Computed values

PET-OMat-S (machine-learned potential) gives Ga4Ru2TaTi [#99] (remark: without LO-TO splitting) a highest phonon wavenumber at q = 0 (without LO–TO splitting) of 243 cm-1.

MACE-MPA-0 (machine-learned potential) predicts that InB3P2Sb2 [#35] (remark: doubtful: it relaxed to a cell whose proportions differ from the given one's by over 8%; without LO-TO splitting) has a highest phonon wavenumber at q = 0 (without LO–TO splitting) of 457 cm-1.

SevenNet-0 (machine-learned potential) gives Ga3PtFe2 [#123] (remark: without LO-TO splitting) a highest phonon wavenumber at q = 0 (without LO–TO splitting) of 201 cm-1.

HSE06 hybrid DFT gives NbTiSi2As2 [#99] (remark: without LO-TO splitting) a highest phonon wavenumber at q = 0 (without LO–TO splitting) of 427 cm-1.

PET-OMat-S+D3(BJ) (machine-learned potential) predicts that PbK2Br6 [#87] (remark: without LO-TO splitting) has a highest phonon wavenumber at q = 0 (without LO–TO splitting) of 167 cm-1.

MACE-MPA-0 (machine-learned potential) gives Ni4ZrHf2As4 [#121] (remark: without LO-TO splitting) a highest phonon wavenumber at q = 0 (without LO–TO splitting) of 266 cm-1.

MACE-MPA-0+D3(BJ) (machine-learned potential) gives C18H10Cl2O2Se2 [#2] (remark: without LO-TO splitting) a highest phonon wavenumber at q = 0 (without LO–TO splitting) of 3139 cm-1.

r2SCAN meta-GGA predicts that YPo [Fm-3m] (remark: without LO-TO splitting) has a highest phonon wavenumber at q = 0 (without LO–TO splitting) of 147 cm-1.

HSE06 hybrid DFT gives Nb2MnIr2NiAl2 [P-4m2] (remark: without LO-TO splitting) a highest phonon wavenumber at q = 0 (without LO–TO splitting) of 360 cm-1.

SevenNet-l3i5 (machine-learned potential) gives Ni4Zr3Ge4 [#71] (remark: without LO-TO splitting) a highest phonon wavenumber at q = 0 (without LO–TO splitting) of 267 cm-1.

GGA-PBEsol gives Pu2O2S [#164] (+2.4% strain along [0001], no Poisson relaxation) (remark: without LO-TO splitting) a highest phonon wavenumber at q = 0 (without LO–TO splitting) of 388 cm-1.

HSE06+D3(BJ) predicts that C14H4Cl6N4 [#2] (remark: without LO-TO splitting) has a highest phonon wavenumber at q = 0 (without LO–TO splitting) of 3225 cm-1.

PET-MAD-S 1.6 (machine-learned potential) gives ordered Hg0.2Cd0.8S0.2Se0.8 [#160] (remark: without LO-TO splitting) a highest phonon wavenumber at q = 0 (without LO–TO splitting) of 272 cm-1.

GGA-PBEsol gives ordered PbHf0.5Ti0.5O3 [#225] (remark: without LO-TO splitting) a highest phonon wavenumber at q = 0 (without LO–TO splitting) of 831 cm-1.

GGA-PBEsol gives IrGe2 [#225] (remark: without LO-TO splitting) a highest phonon wavenumber at q = 0 (without LO–TO splitting) of 184 cm-1.

GGA-PBEsol gives GaRh2As [#26] (remark: without LO-TO splitting) a highest phonon wavenumber at q = 0 (without LO–TO splitting) of 264 cm-1.